compound	space group	case	theory	remark	result
Zn2Pt3O8	C2/m	holes	HSE06 + SOC	-	absolute Seebeck coefficient S(T = 300 K) at doping level N = 1e+18 cm⁻³ 603 uV/K; absolute Seebeck coefficient S(T = 300 K) at doping level N = 1e+19 cm⁻³ 406 uV/K; absolute Seebeck coefficient S(T = 300 K) at doping level N = 1e+20 cm⁻³ 222 uV/K; absolute Seebeck coefficient S(T = 300 K) at doping level N = 1e+21 cm⁻³ 92 uV/K
DyCu4In	F-43m	electrons	r2SCAN + SOC	The undoped crystal's own electrons and holes change the coefficient by 10 μV/K or more up to 10²⁰ per cm³ at 300 K, up to 10²⁰ at 600 K and up to 10²⁰ at 900 K, and the second set's often at heavier doping and lower temperature too. Those values, of which some even have their sign reversed, hang on the overlap, and on giving electrons and holes the same relaxation time. r2SCAN can close a real gap. In the DFT code and without spin-orbit coupling, HSE06 gives these bands no gap	absolute Seebeck coefficient S(T = 300 K) at doping level N = 1e+18 cm⁻³ 15 uV/K; absolute Seebeck coefficient S(T = 300 K) at doping level N = 1e+19 cm⁻³ 13 uV/K; absolute Seebeck coefficient S(T = 300 K) at doping level N = 1e+20 cm⁻³ -11 uV/K; absolute Seebeck coefficient S(T = 300 K) at doping level N = 1e+21 cm⁻³ -28 uV/K
Ba2Cu2ZrS5	C2/m	electrons	r2SCAN + SOC	The undoped crystal's own electrons and holes change the coefficient by 10 μV/K or more up to 10¹⁹ per cm³ at 600 K and up to 10²⁰ at 900 K, and the second set's often at heavier doping and lower temperature too. Those values hang on the gap, and on giving electrons and holes the same relaxation time. r2SCAN usually makes a gap too narrow. HSE06 gives these bands a gap of 0.95 eV	absolute Seebeck coefficient S(T = 300 K) at doping level N = 1e+18 cm⁻³ -472 uV/K; absolute Seebeck coefficient S(T = 300 K) at doping level N = 1e+19 cm⁻³ -280 uV/K; absolute Seebeck coefficient S(T = 300 K) at doping level N = 1e+20 cm⁻³ -122 uV/K; absolute Seebeck coefficient S(T = 300 K) at doping level N = 1e+21 cm⁻³ -35 uV/K
Cu<sub>2</sub>InAlTe<sub>4</sub>	I-42m	n-type carriers	r2SCAN + SOC	The undoped crystal's own electrons and holes change the coefficient by 10 μV/K or more up to 10¹⁸ per cm³ at 600 K and up to 10¹⁹ at 900 K, and the second set's often at heavier doping and lower temperature too. Those values hang on the gap, and on giving electrons and holes the same relaxation time. r2SCAN usually makes a gap too narrow. HSE06 gives these bands a gap of 1.00 eV	absolute Seebeck coefficient S(T = 300 K) at doping level N = 1e+18 cm⁻³ -376 uV/K; absolute Seebeck coefficient S(T = 300 K) at doping level N = 1e+19 cm⁻³ -188 uV/K; absolute Seebeck coefficient S(T = 300 K) at doping level N = 1e+20 cm⁻³ -60 uV/K; absolute Seebeck coefficient S(T = 300 K) at doping level N = 1e+21 cm⁻³ -25 uV/K
MgHgO<sub>2</sub>	R-3m	hole transport	r2SCAN + SOC	-	absolute Seebeck coefficient S(T = 300 K) at doping level N = 1e+18 cm⁻³ 609 uV/K; absolute Seebeck coefficient S(T = 300 K) at doping level N = 1e+19 cm⁻³ 413 uV/K; absolute Seebeck coefficient S(T = 300 K) at doping level N = 1e+20 cm⁻³ 236 uV/K; absolute Seebeck coefficient S(T = 300 K) at doping level N = 1e+21 cm⁻³ 117 uV/K
AlSiO<sub>3</sub>	P-31m	n-type carriers	HSE06 + SOC	-	absolute Seebeck coefficient S(T = 300 K) at doping level N = 1e+18 cm⁻³ -752 uV/K; absolute Seebeck coefficient S(T = 300 K) at doping level N = 1e+19 cm⁻³ -554 uV/K; absolute Seebeck coefficient S(T = 300 K) at doping level N = 1e+20 cm⁻³ -358 uV/K; absolute Seebeck coefficient S(T = 300 K) at doping level N = 1e+21 cm⁻³ -179 uV/K
dipotassium molybdate (K<sub>2</sub>MoO<sub>4</sub>)	C2/m	hole transport	r2SCAN + SOC	-	absolute Seebeck coefficient S(T = 300 K) at doping level N = 1e+18 cm⁻³ 649 uV/K; absolute Seebeck coefficient S(T = 300 K) at doping level N = 1e+19 cm⁻³ 451 uV/K; absolute Seebeck coefficient S(T = 300 K) at doping level N = 1e+20 cm⁻³ 257 uV/K; absolute Seebeck coefficient S(T = 300 K) at doping level N = 1e+21 cm⁻³ 91 uV/K
Ag<sub>3</sub>SbSe<sub>2</sub>S<sub>2</sub>	C2	n-type carriers	HSE06 + SOC	-	absolute Seebeck coefficient S(T = 300 K) at doping level N = 1e+18 cm⁻³ -293 uV/K; absolute Seebeck coefficient S(T = 300 K) at doping level N = 1e+19 cm⁻³ -121 uV/K; absolute Seebeck coefficient S(T = 300 K) at doping level N = 1e+20 cm⁻³ -33 uV/K